{"compound": "CdHg2Zn3Te6", "space_group": "Cm", "method": "HSE06@PBE", "calculated Eg [eV]": 1.12}